Computed values

A vacancy–carbon defect pair (V_O–C_O) in bixbyite In2O3 was studied in PBE0 (remark: the host may rearrange around C_O–v_O(+4)), where its transition level ε(+4/0) measured from the VBM equals 2.54 eV.
Within r2SCAN meta-GGA, a (101)-oriented surface of ScFeSi in Pnma (outermost layer ScSi, subsurface Sc) is found to have a mean of the two principal surface stresses (tension positive) of 0.3 N/m.